ordered Al0.25Ga0.75F3 (Im-3m)
functional: PET-MAD-S 1.6 (machine-learned potential)
Debye temperature from elastic wave velocities: 593.4 K

In3PAsSb (Cm)
functional: PET-MAD-S 1.6 (machine-learned potential)
Debye temperature from elastic wave velocities: 228.6 K

GaSc2InO6 (R3)
functional: DFT-PBEsol
Debye temperature from elastic wave velocities: 547.9 K

ordered Ta0.5Nb0.5C (P-6m2)
functional: DFT-PBEsol
Debye temperature from elastic wave velocities: 507.9 K

ScGaO3 (C2/m)
functional: DFT-PBEsol
Debye temperature from elastic wave velocities: 551.1 K

ordered LiBr0.25Cl0.75 (Pm-3m)
functional: PET-MAD-S 1.6 (machine-learned potential)
Debye temperature from elastic wave velocities: 370.4 K

Hf2GeN2O3 (Cmc21)
functional: MACE-MPA-0+D3(BJ) (machine-learned potential)
Debye temperature from elastic wave velocities: 408.1 K

In2Ga3PAs4 (I-4m2)
functional: DFT-PBEsol
Debye temperature from elastic wave velocities: 300.3 K

Mo4AlCrN6 (R3)
functional: PET-OMat-S (machine-learned potential)
Debye temperature from elastic wave velocities: 709.6 K

Al2CS (P3m1)
functional: DFT-PBEsol
Debye temperature from elastic wave velocities: 628.0 K

WCr2Si6 (C222)
functional: DFT-PBEsol
Debye temperature from elastic wave velocities: 689.5 K

Mg3Ag5 (C222)
functional: EAM (force field)
remark: doubtful: it relaxed to a cell whose proportions differ from the given one's by over 8%
Debye temperature from elastic wave velocities: 207.7 K

zinc-blende GeC (F-43m)
functional: DFT (LDA)
Debye temperature from elastic wave velocities: 762.0 K

Pb4Te3Se (Pm-3m)
functional: rev-vdW-DF2
Debye temperature from elastic wave velocities: 183.2 K

ordered PbSi1.5Ge2.5 (C2)
functional: PET-MAD-S 1.6 (machine-learned potential)
Debye temperature from elastic wave velocities: 281.0 K

CdPb3Sn2S6 (Pm)
functional: PET-MAD-S 1.6 (machine-learned potential)
Debye temperature from elastic wave velocities: 203.3 K

ordered Cd0.5Hg0.5Te (P-4m2)
functional: PET-MAD-S 1.6 (machine-learned potential)
Debye temperature from elastic wave velocities: 120.6 K

Si5GeC2 (P-42m)
functional: PET-OMAD-S (machine-learned potential)
Debye temperature from elastic wave velocities: 611.7 K

Cd5ZnP2Bi2 (Cmmm)
functional: PET-OMat-S (machine-learned potential)
Debye temperature from elastic wave velocities: 113.6 K

MgHgZn2S4 (P3m1)
functional: DFT-PBEsol
Debye temperature from elastic wave velocities: 260.7 K

InAsCrO6 (P312)
functional: MACE-MPA-0 (machine-learned potential)
Debye temperature from elastic wave velocities: 535.5 K

MgZnSnGeO6 (R3)
functional: rigid-ion Morse (force field)
Debye temperature from elastic wave velocities: 534.8 K

CuAgIn2Se4 (I-4)
functional: PET-OMAD-S (machine-learned potential)
Debye temperature from elastic wave velocities: 186.9 K

ordered NaBr0.75Cl0.25 (Pm-3m)
functional: MACE-MPA-0 (machine-learned potential)
Debye temperature from elastic wave velocities: 228.4 K